When interstitial Ti in monoclinic ZrO2 is calculated with HSE06 (remark: a lower state may be missing; this method missed its lab check on levels), the zero-phonon line for electron capture in charge state +4 is 2.73 eV, the Franck–Condon shift for electron capture at charge +4 is 1.18 eV, the mean phonon energy ħω for electron capture at q = +4 is 72 meV, the lower bound to the Huang-Rhys S factor for electron capture at a centre in charge state +4 is 16.4, the classical barrier for nonradiative electron capture in the +4 charge state is 0.51 eV and the free-to-bound emission peak (radiative electron capture, initial q = +4) is 1.55 eV.